Computed values

a 3-atom Ta cluster on bare wurtzite ZnO(10-10), lowest form found, including any reaction with the surface | GGA-PBEsol (remark: the same calculation in r2SCAN+rVV10 missed its lab check; may include a change of the surface itself; it reacts with the surface, and a lower structure may well be missing) | binding energy per atom relative to isolated adatoms (positive = bound): 0.82 eV | ΔE per atom relative to bulk metal: -0.43 eV | mean adsorption energy per atom relative to free atoms (positive = exothermic): 9.36 eV
Cd-doped tetragonal (P42/nmc) ZrO2 with Cd on 9.38% of cation sites and compensating vacancies on 4.69% of O sites, stress-free, one quasi-random Zr29Cd3O61 cell | GGA-PBEsol (remark: not checked against measurements; the tetragonal cell is distorted, and is tetragonal only on average) | shortest pseudocubic lattice parameter: 5.087 angstrom | second-longest pseudocubic lattice parameter: 5.117 angstrom | pseudocubic long-axis length: 5.128 angstrom
two-atom system of uncharged V and Au in free space, lowest electronic state found, classical scattering by the repulsive part of the potential, by centre-of-mass energy | scalar-relativistic r²SCAN (remark: not checked against measurements) | MTCS at 100 eV: 4.32 Å² | MTCS at 300 eV: 2.77 Å² | MTCS at 1000 eV: 1.58 Å² | MTCS at 3000 eV: 0.857 Å²
gas-phase dissociative electron attachment e⁻ + Ge(OH)(dmap) → Ge(dmap) + OH⁻, dmap: 1-dimethylamino-2-propoxo | B2GP-PLYP-D3(BJ)//ωB97X-D3(BJ) (remark: not checked against measurements) | thermochemical threshold at 0 K: 2.66 eV
clean TiN(100) surface, bis(cyclopentadienyl)ruthenium adsorbed, 1.16 nm² cell | rev-vdW-DF2//r²SCAN+rVV10 (remark: not checked against measurements) | molecular adsorption energy, E(surface + molecule) − E(surface) − E(molecule): -0.61 eV
OH-terminated a-MoO3 (4.1 OH/nm²) as a model for molybdenum native oxide, reaction HfCp(NMe2)3 → Hf(C5H5)(NMe2)2* + NMe2* (HfCp(NMe2)3 = (cyclopentadienyl)tris(dimethylamido)hafnium), 1.46 nm² cell | HSE06-D3(BJ)//r²SCAN+rVV10 (remark: r2SCAN+rVV10 missed its lab check on barriers; a lower path may exist; an electron probably moves on adsorption; its electronic state is in doubt; one patch of a glass that a learned potential made; the path was followed in a higher electronic state) | transition-state energy relative to the adsorbed state: 1.04 eV
vanadium disilicide in P6_222, #180, unsupported (10-10) film with a thickness of 0.35 nm, made, 5 atomic layers, both faces Si-terminated and cut 0.64 Å above the next Si layer, 300 K, current along [0001] | PBEsol on rescaled r²SCAN geometries (remark: not checked against measurements; functionals differ widely on its moments) | ballistic conductance per unit width for a Fermi level shift of -0.2 eV: 3.06 G₀/nm | ballistic conductance per unit width for a Fermi level shift of -0.1 eV: 2.42 G₀/nm | ballistic conductance per unit width for a Fermi level shift of +0.1 eV: 2.82 G₀/nm | ballistic conductance per unit width for a Fermi level shift of +0.2 eV: 3.20 G₀/nm
gas-phase dissociation GeMeF → GeMe + F | B2GP-PLYP-D3(BJ)//ωB97X-D3(BJ) (remark: not checked against measurements) | bond dissociation energy at 0 K: 5.43 eV
aqueous species Fe(C5H7O2)(H2O)4⁺, octahedral, quintet, ligand bound by 2 carbonyl O; ligand, in any protonation state: acetylacetonate | ωB97M-V/SMD//B3LYP-D4 with no outer waters | Wiberg bond order from Fe to the ligand's carbonyl O: 0.23 | Fe–OH2 Wiberg bond index: 0.14
I loss from SiI3OC(CH3)(CHC(CH3)(O))* to form SiI2OC(CH3)(CHC(CH3)(O))* + I* on IrSi(011) (Si-terminated, axis convention b < a < c) | optB88-vdW//rev-vdW-DF2 (remark: the same calculation in rev-vdW-DF2 missed its lab check; the barrier may be too low, as DFT didn't follow the whole path) | energy of the activated complex relative to the reactant in the gas phase: -2.34 eV
Al(MeCp)I2 adsorbed on Al/Sc-terminated Al3Sc(111) | RPBE//rev-vdW-DF2 (remark: the same calculation in rev-vdW-DF2 missed its lab check on binding energies) | harmonic Gibbs free energy of adsorption at 10 Pa and 200 °C: 0.54 eV | harmonic Gibbs free energy of adsorption at 10 Pa and 300 °C: 0.82 eV | harmonic Gibbs free energy of adsorption at 10 Pa and 400 °C: 1.09 eV
In-Ga-Zn oxide (amorphous, 1:3:6 metal atomic ratio), O atom (neighbours Zn at 1.90 Å (which has 4 O), Zn at 1.94 Å (4 O), Zn at 1.99 Å (4 O), Zn at 2.27 Å (4 O); 2.21 Å from the defect) at an O vacancy (charge +1; the missing O was bonded to 1 Ga and 3 Zn; nearest metals Zn at 1.7 Å, Zn at 2.0 Å, Zn at 2.6 Å, Ga at 2.7 Å and Ga at 3.4 Å) | LAK on r²SCAN geometries (remark: not checked against measurements; a learned potential made the glass; this form is never the stable one in HSE06) | Fermi contact coupling A_iso of ¹⁷O: -68.1 MHz | smallest-magnitude ¹⁷O A-tensor principal component: -60.1 MHz | intermediate-magnitude principal component of the oxygen-17 hyperfine interaction: -60.5 MHz | principal ¹⁷O hyperfine coupling constant of largest magnitude: -83.6 MHz
In-Ga-Zn oxide (amorphous, 3:1:1 metal atomic ratio), O atom (bonded to 4 In; 2.68 Å from the defect) at an O vacancy holding one H (charge +1; as H on metal; the missing O was bonded to 1 In and 3 Zn; nearest metals Zn at 2.0 Å, Zn at 2.1 Å, Zn at 2.4 Å, In at 2.5 Å and In at 3.0 Å) | r²SCAN (remark: not checked against measurements; a learned potential made the glass; without the cell's charged background, about 0.2 eV higher per unit of positive charge; with the core hole its sign may differ) | ΔEB(O 1s, initial state) with respect to the pristine-film O average: 0.29 eV | initial-state O 1s core-level binding energy shift relative to the same atom in the defect-free structure: 0.04 eV
Si(100)-(2×1), with one H on each dimer atom, etch step (*Si)2SiH2 → the surface without it + SiH2(g) (SiH2 leaving; once the site has reacted with 1 H2), 1.18 nm² cell | RPBE//r²SCAN+rVV10 (remark: r2SCAN+rVV10 missed its lab check on barriers; no saddle was found) | reaction barrier height: 3.87 eV
the gas-phase silylation Co(tmeda)Cl2 + Si2H6 → Co(tmeda)(SiH3)Cl + SiH3Cl, tmeda: tetramethylethylenediamine | ωB97X-D3(BJ) | entropy change of the reaction at 298 K and 1 bar: 9.1 J/(mol K) | ΣZPE(products) − ΣZPE(reactants): -0.4 kJ mol⁻¹
cubic boron arsenide in F-43m, #216, Ge_B, charge +1, no free-carrier scattering | PBEsol (partly with r²SCAN force constants) + T-matrix and Boltzmann transport (remark: the same calculation in r2SCAN missed its lab check on dopants that give free carriers; from a small supercell, whose images affect the defect strongly) | critical defect density nc for a 10% loss of lattice thermal conductivity (LTC) at 300 K: 7.8e+17 cm^-3 | critical defect density nc for a 50% loss of lattice thermal conductivity (LTC) at 300 K: 9.1e+18 cm^-3
gas-phase electron-impact dissociative ionization SnClI + e⁻ → I⁺ + SnCl + 2e⁻ | CCSD(T)//ωB97X-D3(BJ) (remark: not checked against measurements) | thermochemical threshold at 0 K: 12.90 eV
bare NiAl(110), surface Al atom (bonded to 6 Ni and 3 Al, and to Cl and P of the adsorbate; level with the adsorbate-free surface's top heavy atom) beside reacted PCl3 (split into P (on Al and Ni) and 3 × Cl (on Al and Ni)), coverage 1.08 per nm² | PBEsol ΔSCF on r²SCAN+rVV10 geometries (remark: its lab check passed, but had no case like this; its calibration, in a metal, may not carry over; other products may be lower) | Al 2p3/2 core-level binding energy (CLBE, Fermi-level reference, aligned to one measured peak): 73.13 eV
gaseous SiMe2(OSiH3), name: dimethyl(siloxo)silicon | ωB97M-V//ωB97X-D3(BJ) | hole-orbital RMS radius (vertical ionisation): 1.7 angstrom
Ru(0001) (clean surface), MoO2Cl2 adsorbed on a full inhibitor layer of acetylacetone (enol) (bound by Hacac → C5H7O2* + ½ H2; 2.5 per nm²), less one molecule per cell,, 1.57 nm² cell | transition-state theory on r²SCAN+rVV10 (remark: not checked against measurements; with estimated vibrations) | Ea(molecular desorption, 400 °C) in the Arrhenius rate law: 2.62 eV | log10 of the attempt frequency for molecular desorption in s⁻¹ at 400 °C: 17.4 | log10 of the first-order rate constant for molecular desorption in s⁻¹ at 250 °C: -7.9 | log10 of the first-order rate constant for molecular desorption in s⁻¹ at 400 °C: -2.2 | log10 of the first-order rate constant for molecular desorption in s⁻¹ at 550 °C: 1.3
gas-phase reaction B(OMe)3 → B(OMe)2 + OMe | r²SCAN-D4//PBE0-D3(BJ) (remark: not checked against measurements) | reaction enthalpy for bond cleavage at 298 K: 526.1 kJ mol⁻¹
wurtzite Al0.75Sc0.25N alloyed with Mg and Hf at 2.08% and 2.08% of the cation sites, respectively, stress-free, one quasi-random Al34Sc12HfMgN48 cell | HSE (remark: the same calculation in r2SCAN+rVV10 missed its lab check) | kt^2: 16.9 %
Ruddlesden–Popper (RP) compound Sr2TiO4, (001) film clamped to the lattice of SrMoO3, space group Fmm2, the ideal Ruddlesden-Popper cell's axes a ≤ b | PBEsol on r²SCAN+rVV10 geometries (remark: not checked against measurements) | average strontium Born charge along a: 2.36 e | average Z*bb(Sr): 2.36 e | avg. Sr Born effective charge (BEC, cc component): 2.74 e | average titanium Born charge along a: 6.71 e | average Z*bb(Ti): 6.71 e | avg. Ti Born effective charge (BEC, cc component): 5.33 e
Al(N(CH3)2)(acac)* decomposition to Al(N(CH3)2)* + acac* over CoAl(110) (Al/Co-terminated), acac: acetylacetonate | optB88-vdW//rev-vdW-DF2 (remark: the same calculation in rev-vdW-DF2 missed its lab check; DFT didn't follow the whole path) | Ea from the adsorbed reactant: 1.19 eV
In-Ga-Zn oxide (amorphous, 5:1:6 metal atomic ratio), O atom (bonded to 2 In, 1 Ga and 1 Zn; 2.19 Å from the defect) at interstitial H (charge +1; as a hydroxyl; nearest metals Zn at 2.3 Å, In at 2.4 Å, In at 2.5 Å, Zn at 2.6 Å and In at 3.0 Å) | r²SCAN (remark: such values missed their lab check; a learned potential made the glass) | ¹⁷O quadrupolar coupling constant C_Q: -2.64 MHz | quadrupole asymmetry parameter η: 0.88
amorphous Ga-Zn-O with Ga:Zn = 1:5, O atom (bonded to 1 Ga and 3 Zn; to 1 Ga and 2 Zn without the defect; 3.61 Å from the defect) at an O vacancy (charge +2; the missing O was bonded to 1 Ga and 3 Zn; nearest metals Zn at 2.3 Å, Zn at 2.4 Å, Ga at 2.7 Å, Zn at 2.7 Å and Zn at 3.2 Å) | r²SCAN (remark: such values missed their lab check; a learned potential made the glass; the sign means little, as η is near 1) | ¹⁷O quadrupolar coupling constant C_Q: -3.29 MHz | quadrupole asymmetry parameter η: 0.93
free-standing Hf0.5Zr0.5O2 slab (parent phase: monoclinic P21/c, orientation: (-101), cation layers: 3), Hf and Zr in alternate planes, bare | r²SCAN+rVV10 (remark: not checked against measurements; the film left that phase as it relaxed, and what it became depends on the search) | average bond length of 2-fold coordinated surface O: 2.00 angstrom | mean Bader charge qB of μ_2-O at the surface: -1.27 e | average bond length of 3-fold coordinated surface O: 2.11 angstrom | mean Bader charge qB of μ_3-O at the surface: -1.29 e
zirconium trialuminide in I4/mmm, #139, H_i, D023 structure | r²SCAN | defect relaxation volume (200-site supercell): 1.7 Å^3 | d_min(defect–Zr): 1.95 angstrom | net atomic charge of the H defect atom from Bader analysis: -1.14 e
gaseous MoI3, name: molybdenum triiodide | B2GP-PLYP-D3(BJ)//ωB97X-D3(BJ) (remark: not checked against measurements; probably a little low, as the bonds to iodine come out too short) | EA_vert: 2.26 eV | vertical detachment energy of the anion: 3.09 eV
germanium-I, F_i-Si_Ge associate, at the measured lattice, charge -1, atom: F with 1 Si at 1.79 Å, part of the defect | PBEsol ΔSCF on r²SCAN geometries (remark: such values missed their lab check, which had only other elements; one k-point can split like atoms by about 0.3 eV) | F 1s BE shift referenced to the F_i defect with charge -1: 1.71 eV
amorphous In-Ga-O with In:Ga = 1:5, In atom (bonded to 6 O; 3.90 Å from the defect) at an O vacancy (charge +2; the missing O was bonded to 3 Ga; nearest metals Ga at 2.0 Å, Ga at 2.2 Å, Ga at 2.3 Å, Ga at 3.2 Å and Ga at 3.9 Å) | r²SCAN (remark: such values missed their lab check, which had only other elements; a learned potential made the glass) | ¹¹⁵In NQCC (C_Q): 159 MHz | quadrupole asymmetry parameter η: 0.89
nitrogen at a coherent Σ3 (111)[1-10] twin boundary in face-centered cubic copper, interstitial, 1.51 solute atoms per nm² | r²SCAN | smallest distance between an nitrogen atom and any copper atom: 1.91 angstrom | net atomic charge of the N solute from Bader analysis: -1.26 e | normal expansion relative to the clean grain boundary: 0.07 angstrom